{"formula": "reaction SiH3Cl* → SiH3* + Cl* on Si-terminated NbSi2(10-12) precovered with 7.8 CH3O per nm²", "case": "1.53 nm² cell", "xc": "RPBE//rev-vdW-DF2", "remark": "the saddle has no imaginary mode on a rigid slab; the surface itself rearranges; the layer rearranges into a higher form than its reference, and a lower one may exist; the barrier may be too low, as DFT didn't follow the whole path", "transition-state energy relative to the gas-phase reactant [eV]": 3.06}
{"formula": "gaseous CF3CH2CH3", "case": "name: 1,1,1-trifluoropropane", "xc": "G0W0@ωB97X-D3(BJ)//ωB97X-D3(BJ)", "negative of the energy of occupied level 1 relative to vacuum, counted from the highest, degenerate levels grouped [eV]": 13.3, "negative of the energy of occupied level 2 relative to vacuum, counted from the highest, degenerate levels grouped [eV]": 13.6, "negative of the energy of occupied level 3 relative to vacuum, counted from the highest, degenerate levels grouped [eV]": 13.9, "negative of the energy of occupied level 4 relative to vacuum, counted from the highest, degenerate levels grouped [eV]": 15.1, "negative of the energy of occupied level 5 relative to vacuum, counted from the highest, degenerate levels grouped [eV]": 15.1, "negative of the energy of occupied level 6 relative to vacuum, counted from the highest, degenerate levels grouped [eV]": 15.4}
{"formula": "clean amorphous InGaZnO4 surface", "case": "F atom (in ClF2; bonded to Cl) of reacted ClF3 (split into ClF2 (on In and O) and F (on Zn)), coverage 0.86 per nm²", "xc": "r2SCAN ΔSCF on r2SCAN+rVV10 geometries", "remark": "not checked against measurements; one small patch, and a learned potential made the glass; other products may be lower; less sure, as electrons probably drifted into a level that the hole pulls down", "F 1s core-level shift vs. the mean of the 3 F atoms bonded to Cl in gas-phase ClF3 [eV]": -0.98, "final-state component of the F 1s core-level shift (CLS) vs. F bonded to Cl in gas-phase ClF3, mean of 3 such atoms [eV]": -1.90}
{"formula": "Mg3CdTe4", "sg": "P-43m", "case": "vanadium substituting for magnesium, an ordered alloy", "xc": "r2SCAN+rVV10", "no. of unpaired electrons for defect charge +1": 2, "no. of unpaired electrons for defect charge 0": 3, "m_loc(V), q = +1, PAW-sphere projection [μ_B]": 2.04, "m_loc(V), q = 0, PAW-sphere projection [μ_B]": 2.58}
{"formula": "CH3CH(CH3)OH* → CH3CH(CH2)OH* + H* on EtCp-precovered Ir(111) (1.9 EtCp/nm²)", "case": "1.61 nm² cell", "xc": "optB88-vdW//rev-vdW-DF2", "remark": "the same calculation in rev-vdW-DF2 missed its lab check on clean surfaces' barriers", "energy barrier for the surface reaction from the adsorbed initial state [eV]": 0.95}
{"formula": "amorphous Ga-Zn-O with Ga:Zn = 1:5", "case": "Zn atom (bonded to 4 O; 2.69 Å from the defect) at an O vacancy holding one H (charge +1; as H on metal; the missing O was bonded to 5 Zn; nearest metals Zn at 1.9 Å, Zn at 2.3 Å, Zn at 2.3 Å, Zn at 2.4 Å and Zn at 2.7 Å)", "xc": "r²SCAN", "remark": "not checked against measurements; a learned potential made the glass; without the cell's charged background, about 0.2 eV higher per unit of positive charge; with the core hole its sign may differ", "initial-state contribution to the Zn 1s binding energy shift from the average over Zn atoms in the defect-free film [eV]": 0.72, "defect-induced initial-state shift in the Zn 1s binding energy of the same atom [eV]": 0.31}
{"formula": "solid ZnCl2", "sg": "Pna21", "case": "etch reaction ZnCl2(s) + 2 SMe2(g) → ZnCl2(SMe2)2(g)", "xc": "RPBE//r2SCAN+rVV10", "remark": "only r2SCAN+rVV10 has a lab check's verdict", "overall reaction energy per atom removed [eV]": -0.36}
{"formula": "the reaction N2H4* → NH2NH* + H* on Ru(0001) precovered with 5.9 CH3 per nm²", "case": "1.02 nm² cell", "xc": "harmonic transition-state theory on optB88-vdW//rev-vdW-DF2", "remark": "the same calculation in rev-vdW-DF2 missed its lab check on clean surfaces' barriers", "log10(k_1/s⁻¹), forward step, T = 200 °C": 6.7, "log10(k_1/s⁻¹), forward step, T = 300 °C": 7.9, "log10(k_1/s⁻¹), forward step, T = 400 °C": 8.7, "log10 of the reverse reaction rate per site in s⁻¹ at unit coverages and 300 °C": 1.2}
{"formula": "diamond (C)", "case": "fluorine in an interstitial position (F(i)), charge -1, no free-carrier scattering", "xc": "PBEsol (partly with r2SCAN force constants) + T-matrix and Boltzmann transport", "remark": "the same calculation in r2SCAN missed its lab check on dopants that give free carriers; may not be converged in the phonon mesh; from a small supercell, whose images affect the defect strongly; rough, as an atom is too loosely held to be harmonic", "phonon thermal conductivity at 300 K and a defect density of 1 × 10¹⁷ cm⁻³ [W/m-K]": 2300, "lattice component of the thermal conductivity at 300 K with 1 × 10¹⁸ defects per cm³ [W/m-K]": 2220, "lattice thermal conductivity at 300 K for a defect concentration of 1 × 10¹⁹ cm⁻³ [W/m-K]": 1770, "phonon thermal conductivity at 300 K and a defect density of 1 × 10²⁰ cm⁻³ [W/m-K]": 829, "lattice thermal conductivity (LTC) with 1 × 10^21 defects/cm^3 at T = 300 K [W/m-K]": 239}
{"formula": "amorphous In-Ga-Zn oxide (In:Ga:Zn = 3:2:1)", "case": "O atom (bonded to 2 In and 2 Ga; 3.39 Å from the defect) at an O vacancy holding one H (charge +1; as H on metal; the missing O was bonded to 2 In, 1 Ga and 1 Zn; nearest metals Ga at 1.9 Å, Zn at 2.1 Å, In at 2.3 Å, In at 2.7 Å and In at 3.2 Å)", "xc": "r²SCAN", "remark": "not checked against measurements; a learned potential made the glass; without the cell's charged background, about 0.2 eV higher per unit of positive charge; with the core hole its sign may differ", "initial-state contribution to the O 1s binding energy shift from the average over O atoms in the defect-free film [eV]": 0.72, "defect-induced initial-state shift in the O 1s binding energy of the same atom [eV]": 0.12}
{"formula": "amorphous In-Ga-Zn oxide (In:Ga:Zn = 1:1:4)", "case": "Zn atom (bonded to 4 O; 2.54 Å from the defect) at interstitial H (charge -1; as a hydroxyl; nearest metals Zn at 2.3 Å, Zn at 2.5 Å, Zn at 2.5 Å, Zn at 2.6 Å and Zn at 2.9 Å)", "xc": "HSE06 on r2SCAN geometries", "remark": "such values missed their lab check; a learned potential made the glass; metals trap two of the electrons, and in HSE06 such forms are almost never as stable as charge +1; includes a lasting rearrangement of the glass", "⁶⁷Zn NMR quadrupolar coupling parameter C_Q [MHz]": -10.2}
{"formula": "Q³ α-cristobalite SiO2(101) surface (4.9 SiOH nm⁻²)", "case": "band of the Si-O stretch of OH bonded to Mo and Si (one mode per cell) at the reacting site after the step O-MoOCl3* + H → O-MoOCl2* + HCl (earlier: MoOCl4 binds at O-H and loses Cl as HCl), 1.6 nm² cell", "xc": "r2SCAN+rVV10", "remark": "not checked against measurements; the product may have lower forms; less sure, as it couples to atoms that were held", "out-of-plane IR intensity per cell [km/mol]": 25}
{"formula": "hydroxylated monoclinic HfO2(-111), with 2.3 terminal OH and 2.3 bridging OH per nm²", "case": "reaction O-H* + O-Sn(NMe2)3* → (O)2Sn(NMe2)2* + HNMe2 (later ligand exchange; following O-H* + Sn(NMe2)4 → O-Sn(NMe2)3* + HNMe2; the grafted Sn is bonded to two O of the surface), 1.31 nm² cell", "xc": "ωB97M-V//r2SCAN+rVV10", "remark": "r2SCAN+rVV10 missed its lab check on barriers; other bonds change too", "E_a,overall incl. desorption (largest energy increase from any state to a later one) [eV]": 2.08}
{"formula": "amorphous Ga-Zn-O with Ga:Zn = 2:1", "case": "Zn atom (bonded to 5 O; to 4 O without the defect; 2.81 Å from the defect) at interstitial H (charge -1; as H on metal; nearest metals Ga at 1.6 Å, Ga at 2.7 Å, Zn at 2.8 Å, Zn at 3.0 Å and Ga at 3.0 Å)", "xc": "r²SCAN", "remark": "such values missed their lab check; a learned potential made the glass; usually not the lowest form at this charge; includes a lasting rearrangement of the glass", "⁶⁷Zn NMR quadrupolar coupling parameter C_Q [MHz]": 27.1, "asymmetry parameter η of the electric field gradient tensor": 0.69}
{"formula": "S_Zr defect 4.3 Å beneath the Si-terminated (021) surface of ZrSi2", "case": "axes c < a < b, S relaxes off the site", "xc": "rev-vdW-DF2", "height of the sulfur atom over the uppermost atoms of the pristine surface [angstrom]": -3.57, "Δr(S) relative to the lattice site [angstrom]": 1.07, "distance between S and the closest Si atom [angstrom]": 2.22, "distance between S and the closest Zr atom [angstrom]": 2.62, "Bader charge on S [e]": -1.20, "greatest distance moved by a host atom [angstrom]": 0.24}
{"formula": "interstitial oxygen in amorphous Ga2O3", "case": "at a site where it rests at charge 0 as a peroxide ion, with O bonded to Ga at 1.93 Å, Ga at 1.95 Å, and O bonded to Ga at 1.93 Å", "xc": "DD-PBE0", "remark": "a learned potential made the glass; not checked against measurements, and a related check on crystals missed; a single hole may be bound too weakly; one site in one model; includes a lasting rearrangement of the glass", "defect correlation energy U_eff [eV]": -0.65}